DFT results

crystal; space group; system; method; remark; surface energy γ [J m⁻²]
RhNiP; P4/nmm; (100) surface, 5.2 Å film; HSE06; doubtful: it includes the strain energy of another functional's geometry; 1.96
Ba₂Se₃; P-1; (001) facet, d_slab = 19.5 Å; r²SCAN; -; 0.26
MoIr2Al; P4/mmm; (110) surface, 6.0 Å film; rev-vdW-DF2; doubtful: it includes the strain energy of another functional's geometry; 3.05
GaAuMg₆; I4/mmm; (100) facet, d_slab = 7.4 Å; r2SCAN+D3(BJ); -; 0.85